Task: estimate the r2SCAN+rVV10 result for the band of the symmetric N-H stretch of weakly hydrogen-bonded NH2 bonded to Si (4 modes per cell) at the reacting site before the step N-MoF5* + N2H4 → N-MoF4(NHNH2)* + HF (earlier: MoF6 binds at N-H and loses F as HF; one surface proton had also moved) on β-Si3N4(0001) with NH2 and NH coverages of 6.0 and 6.0 nm⁻² (1.5 nm² cell) (remark: such values missed their lab check in r2SCAN+rVV10).
Answer: harmonic wavenumber of the band's lowest mode 3472 cm-1, harmonic wavenumber of the band's highest mode 3538 cm-1, harmonic wavenumber (as seen by a field normal to the surface) 3496 cm-1 and harmonic wavenumber (as seen by a field parallel to the surface) 3522 cm-1

Q: What does HSE06 on r2SCAN geometries give for an O atom (bonded to 2 Ga and 1 Zn; 3.07 Å from the defect) at interstitial H (charge +1; as a hydroxyl; nearest metals Ga at 2.4 Å, In at 2.6 Å, Zn at 2.8 Å, Ga at 3.2 Å and Zn at 3.3 Å) in amorphous InGaZnO4 of low density (4.75 g/cm³) (remark: such values missed their lab check; a learned potential made the glass)?
A: The quadrupole coupling C_Q of ¹⁷O is 3.71 MHz.

Q: What does r2SCAN-D4/SMD//B3LYP-D4 give for the aqueous cleavage of the Si-N bond of Si(NH2)3-N(SiH3)2 (a cluster model of silicon nitride) by H2O2 (keeping its O-O bond) (3 further explicit waters, etchant at 1 mol/L) (remark: this method missed its lab check)?
A: The Gibbs energy of the reactant complex relative to the separated reactants (25 °C) is 4.1 kJ/mol and the Gibbs energy of the product complex relative to the separated reactants (25 °C) is -39.9 kJ/mol.

Task: estimate the ωB97M-V/SMD//B3LYP-D4 result for the aqueous oxidation of the Si-C bond of Si(OH)3-CH2SiH3 (a cluster model of SiC or SiCO) by H2SO5 (3 further explicit waters, etchant at 1 mol/L, its parts already together, multistep oxidation) (remark: this method missed its lab check; the change with temperature is unreliable; probably too high, as this functional overestimates saddles with a long O-O bond).
Answer: Gibbs energy barrier at 80 °C (largest rise from the reactants or any minimum reached first) 159.7 kJ/mol, log10 of the Eyring rate per bond in s⁻¹ (80 °C, 1 mol/L of preassociated etchant) -10.8, Gibbs energy barrier at 130 °C (largest rise from the reactants or any minimum reached first) 169.9 kJ/mol and log10 of the Eyring rate per bond in s⁻¹ (130 °C, 1 mol/L of preassociated etchant) -9.1

Q: What does r²SCAN give for a Zn atom (bonded to 4 O; 2.83 Å from the defect) at interstitial H (charge -1; as H on metal; nearest metals Zn at 1.8 Å, In at 1.9 Å, Zn at 2.8 Å, Ga at 3.0 Å and Zn at 3.2 Å) in amorphous multicomponent oxide with In, Ga and Zn cations in a mole ratio of 1:2:1 (remark: such values missed their lab check; a learned potential made the glass; usually not the lowest form at this charge; includes a lasting rearrangement of the glass)?
A: The quadrupole coupling C_Q of ⁶⁷Zn is -20.8 MHz and the field-gradient asymmetry η is 0.72.

Q: What does HSE06 on r2SCAN+rVV10 geometries give for wz-Al0.67Sc0.33N:Mg,Ti with 2.08% Mg and 2.08% Ti as percentages of all cation sites (stress-free, one quasi-random Al30Sc16TiMgN48 cell, lowest unconstrained path found for polarization reversal in 48 formula units) (remark: not checked against measurements)?
A: The switching barrier is 57.4 meV per formula unit.

Q: What does r2SCAN+rVV10//rev-vdW-DF2 give for AlClI2 surface species on an Al3Ti(110) slab with aluminum termination (remark: the same calculation in rev-vdW-DF2 missed its lab check; some starts fell apart, so it may be short-lived)?
A: The adsorption energy (negative if bound) is -2.38 eV and the formation energy (against Al(s), HCl(g), HI(g) and H2(g)) is -5.31 eV.

Q: What does harmonic transition-state theory on r2SCAN+rVV10//rev-vdW-DF2 give for the reaction Rh(Me-amd)(CO)2* + H* → Rh(CO)2* + HMe-amd* on Si-terminated MnP-type RhSi(011) (axes b < a < c) (HMe-amd: N,N'-dimethylacetamidine, Me-amd: N,N'-dimethylacetamidinate) (remark: the same calculation in rev-vdW-DF2 missed its lab check on barriers)?
A: The log10 of the forward rate constant in s⁻¹ (200 °C, per site at unit coverages) is 7.4, the log10 of the forward rate constant in s⁻¹ (300 °C, per site at unit coverages) is 8.3, the log10 of the forward rate constant in s⁻¹ (400 °C, per site at unit coverages) is 9.0 and the log10 of the backward rate constant in s⁻¹ (300 °C, per site at unit coverages) is 3.0.

Q: What does rev-vdW-DF2//r2SCAN+rVV10 give for tricarbonyl(1,3-cyclohexadiene)ruthenium adsorbed on a full inhibitor layer of ethanol (bound by EtOH → C2H5O* + ½ H2; 5.7 per nm²) on bare Ru(0001) (1.57 nm² cell) (remark: not checked against measurements; it binds more strongly between the inhibitors)?
A: The molecular adsorption energy (negative if bound) is -0.40 eV.

Task: estimate the r2SCAN+rVV10 result for Cl adsorbed on clean Ir(111), coverage 11.8 nm⁻² (0.76 nm² cell) (remark: a rebuilt layer, which a real surface needn't reach).
Answer: mean Bader charge before the modification (surface Ir bonded to 1 Cl of the added atoms) -0.07 e, mean Bader charge after the modification (surface Ir bonded to 1 Cl of the added atoms) 0.17 e, mean length of the intact back bonds to Ir before the modification (surface Ir bonded to 1 Cl of the added atoms) 2.698 Å and mean length of the intact back bonds to Ir after the modification (surface Ir bonded to 1 Cl of the added atoms) 2.696 Å

Task: estimate the r2SCAN+rVV10 result for MoOCl4 adsorbed on a full inhibitor layer of (dimethylamino)trimethylsilane (bound by SiMe3(NMe2) → SiC5H14N* + ½ H2; 2.0 per nm²) on clean Mo(110) (1.54 nm² cell) (remark: the inhibitors move aside, over an unknown barrier).
Answer: shortest distance from the molecule's Cl to the surface's Mo 2.55 Å, height of the precursor's Mo above the undisturbed layer's top heavy atom -1.0 Å and net Bader charge of the adsorbed molecule -1.51 e

Task: estimate the r2SCAN-D4/SMD//B3LYP-D4 with 12 explicit outer waters result for the aqueous equilibrium [Ru(NO3)(H2O)5]²⁺ ⇌ [Ru(NO3)(OH)(H2O)4]⁺ + H⁺ (ligand, in any protonation state: nitrate) (remark: the same calculation in ωB97M-V/SMD missed its lab check; the method's mean absolute error on like measurements is 2.6 log units).
Answer: pKa at 25 °C 1.0

Q: What does r²SCAN give for a vacancy of Si in alpha-quartz SiO2 (P3221) (charge 0, atom: O with 2 O at 1.45 to 1.46 Å, part of the defect)?
A: The Bader charge of O (ground state) is -0.04 e and the change in the Bader charge of O (from the perfect crystal) is 1.58 e.

Task: estimate the r²SCAN result for F_i in wurtzite BeO.
Answer: Bader charge of the F atom (defect charge +1) -0.93 e and Bader charge of the F atom (defect charge -1) -0.97 e

Q: What does r²SCAN give for cleavage through a sheet of Mn on Cu sites in the (111) plane of Cu (Fm-3m) (4.52 Mn per nm² or 1 per 4 primitive cells of the plane, neutral cell, cut between atomic planes 2.06 Å apart)?
A: The rigid separation energy (at a rigid opening of 0.25 Å) is 0.268 J/m², the rigid separation energy (at a rigid opening of 0.45 Å) is 0.673 J/m², the rigid separation energy (at a rigid opening of 0.49 Å) is 0.758 J/m², the rigid separation energy (at a rigid opening of 0.65 Å) is 1.096 J/m², the rigid separation energy (at a rigid opening of 0.9 Å) is 1.571 J/m² and the rigid separation energy (at a rigid opening of 1.4 Å) is 2.254 J/m².

Q: What does r2SCAN+rVV10 give for an isolated ZnO(0001) slab of 3 cation planes built from the P6_3mc wurtzite phase (2×2 cell, with 1 × (O²⁻ added on the positive face and O²⁻ taken off on the negative face) per 36 Å² cell) (remark: not checked against measurements)?
A: The mean bond length of O bound to 3 cations (at the polarization's negative face) is 1.88 Å and the mean Bader charge of O bound to 3 cations (at the polarization's negative face) is -1.20 e.

Q: What does transition-state theory on ωB97M-V//r2SCAN+rVV10 give for the reaction EtOH → OEt* + H* (by O-H scission; EtOH = ethanol) on hydroxylated m-ZrO2(-111), bridging OH coverage 4.5 nm⁻² (1.33 nm² cell, gas at 10 Pa) (remark: r2SCAN+rVV10 missed its lab check on sticking probabilities; a lower path may exist; includes a rearrangement of the surface; the product can fall back, so it assumes a further step that takes 1 s; with estimated vibrations)?
A: The log10 of the net rate per site in s⁻¹, ignoring competing reactions (150 °C) is -4.6, the log10 of the net rate per site in s⁻¹, ignoring competing reactions (250 °C) is -4.1, the log10 of the net rate per site in s⁻¹, ignoring competing reactions (350 °C) is -5.3 and the log10 of the net rate per site in s⁻¹, ignoring competing reactions (450 °C) is -6.2.

Q: What does PBE0-D3(BJ)//ωB97X-D3(BJ) give for the gas-phase dissociative ionization e⁻ + Hf(iPr)(OMe)3 → Hf(OMe)3 + iPr⁺ + 2 e⁻ (remark: not checked against measurements)?
A: The thermochemical threshold energy at 0 K is 10.19 eV.

Q: What does r2SCAN+rVV10 give for Sc-doped wurtzite GaN with Sc on 33.3% of cation sites ((0001) film at +1% biaxial strain, one quasi-random Ga32Sc16N48 cell, uniform polarization reversal through the layered hexagonal structure)?
A: The volume per cation site (at the transition state) is 22.86 Å³, the c/a ratio (at the transition state) is 1.427 and the theoretical band gap (at the transition state) is 2.38 eV.

Q: What does r2SCAN on r2SCAN+rVV10 geometries give for reacted XeF2 (split into Xe (with no bond to the surface) and 2 × F (on Si)) on F-terminated Si(100)-(2×1) (one F per dimer atom) (coverage 0.85 per nm²) (remark: other products may be lower)?
A: The shift of the vacuum level by the adsorbate (relative to the adsorbate-free surface) is -0.03 eV.

Task: estimate the r2SCAN+rVV10 result for polar orthorhombic HfO2 with both Si substitution (6.25% of cation sites) and uncompensated O-site vacancies (1.56% of O sites) (stress-free, one quasi-random Hf30Si2O63 cell, uniform polarization reversal with the polar and spacer layers swapping roles).
Answer: mean travel of the anions relative to the cations 0.448 Å and effective charge of an anion over its travel -1.93 e

Task: estimate the rev-vdW-DF2 result for a 4-atom Al cluster on bare GaN(10-10) (unreacted with the surface) (remark: the same calculation in r2SCAN+rVV10 missed its lab check; the program warned about an electronic state).
Answer: energy of the heaped or upright form less the flat-lying form 1.92 eV

Task: estimate the r2SCAN+rVV10 result for H adsorbed on clean Ni(111), coverage 6.4 nm⁻² (0.62 nm² cell).
Answer: mean Bader charge before the modification (surface Ni bonded to 1 H of the added atoms) -0.04 e, mean Bader charge after the modification (surface Ni bonded to 1 H of the added atoms) 0.06 e, mean length of the intact back bonds to Ni before the modification (surface Ni bonded to 1 H of the added atoms) 2.446 Å and mean length of the intact back bonds to Ni after the modification (surface Ni bonded to 1 H of the added atoms) 2.447 Å

Task: estimate the ωB97X-D3(BJ) result for gaseous HfCl3(acac)⁻ (doublet, anion of: (acetylacetonato)trichlorohafnium).
Answer: smallest Cl-Hf-O angle 89 degrees, largest Cl-Hf-O angle 172 degrees and O-Hf-O angle 84 degrees

Q: What does r²SCAN give for interstitial N at the coincidence interface of RuAl(110) with Si-terminated 3C-SiC(111) (one solute atom per 1.64 nm², matched at 13:20 surface cells, rotated by 16.1°, SiC strained by 0.8% and -1.3%) (remark: this method missed its lab check; an idealized interface, with no sites tried inside the SiC)?
A: The Rice-Wang change in the work of separation per solute atom (negative if embrittling) (solute on the RuAl fracture surface) is 0.08 eV and the change in the work of separation per area (solute on the RuAl fracture surface) is 0.01 J/m².

Q: What does HSE06 on r2SCAN+rVV10 geometries give for lanthanum-doped wurtzite AlN (8.33% of cation sites) with dopants filling consecutive basal planes in turn (stress-free, Al44La4N48 cell) (remark: this method missed its lab check)?
A: The theoretical band gap (counting any defect levels) is 3.52 eV.

Q: What does r²SCAN give for the fluorine-on-oxygen substitutional defect in amorphous indium-gallium-zinc oxide (In:Ga:Zn molar ratio of 4:2:3) (at an O site originally bonded to Ga at 1.83 Å, Zn at 2.03 Å, In at 2.18 Å) (remark: a learned potential made the glass; not checked against measurements; one site in one model)?
A: The reaction energy of filling the O vacancy (negative if favourable) (from ½F2, charge 0 when empty and +1 when filled, Fermi level at the conduction band minimum) is -5.28 eV and the reaction energy of filling the O vacancy (negative if favourable) (from ½F2, charge +2 when empty and +1 when filled, Fermi level at the conduction band minimum) is -4.92 eV.

Q: What does ωB97M-V//PBE0-D3(BJ) give for the gas-phase reaction Mo(OtBu)6 + H2O → Mo(OH)(OtBu)5 + tBuOH (remark: not checked against measurements)?
A: The reaction enthalpy at 298 K is 0.4 kJ/mol, the Gibbs energy of reaction at 298 K and 1 bar is -14 kJ/mol, the Gibbs energy of reaction at 500 K and 1 bar is -24 kJ/mol and the Gibbs energy of reaction at 700 K and 1 bar is -34 kJ/mol.

Task: estimate the harmonic transition-state theory on r2SCAN+rVV10//rev-vdW-DF2 result for the reaction AlH(dmap)* → Al(dmap)* + H* on Al/Ni-terminated NiAl(110) (dmap: 1-dimethylamino-2-propoxide) (remark: the same calculation in rev-vdW-DF2 missed its lab check on barriers).
Answer: log10 of the forward rate constant in s⁻¹ (200 °C) 13.0, log10 of the forward rate constant in s⁻¹ (300 °C) 13.1, log10 of the forward rate constant in s⁻¹ (400 °C) 13.1 and log10 of the backward rate constant in s⁻¹ (300 °C, per site at unit coverages) 10.9

Task: estimate the HSE06 result for a regular As-As bond with added 2 H near the interface of Al2O3 on As-terminated In0.5Ga0.5As(001) (1.2 Å into the In0.5Ga0.5As from interface 1, the upper As-terminated (001) face of In0.5Ga0.5As against Al2O3) (remark: one site in one model; not checked against measurements).
Answer: binding energy (positive if bound) relative to 2 free H atoms (charge +1 before and after) 4.37 eV, binding energy (positive if bound) relative to 2 free H atoms (charge 0 before and after) 4.26 eV and binding energy (positive if bound) relative to 2 free H atoms (Fermi level at the CBM of In0.5Ga0.5As) 4.26 eV

Task: estimate the r2SCAN + Boltzmann transport with a constant mean free path result for V3CP (Cmcm) (r2SCAN structure, axes a < c < b) (remark: this method missed its lab check; so anisotropic that a polycrystal's value can lie far from the mean).
Answer: ordinary weak-field Hall coefficient at 295 K (negative if electron-like) (field along a) -4.23 ×10⁻¹⁰ m³/C, ordinary weak-field Hall coefficient at 295 K (negative if electron-like) (field along b) -1.22 ×10⁻¹⁰ m³/C, ordinary weak-field Hall coefficient at 295 K (negative if electron-like) (field along c) -0.674 ×10⁻¹⁰ m³/C and ordinary weak-field Hall coefficient at 295 K (negative if electron-like) (averaged over directions) -2.04 ×10⁻¹⁰ m³/C

Task: estimate the B3LYP-D4/C-PCM result for the first transition state in the aqueous cleavage of the Si-N bond of Si(OH)3-NHSiH3 (a cluster model of silicon nitride) by HF2⁻ (3 further explicit waters, etchant at 1 mol/L, associative path; at this point: Si-F forms and H transfer).
Answer: Si-N distance (bond to the leaving group) 1.714 Å, magnitude of the imaginary frequency 146 cm-1, Si-F distance (forming bond) 2.211 Å and angle between the forming bond and the bond to the leaving group 79 degrees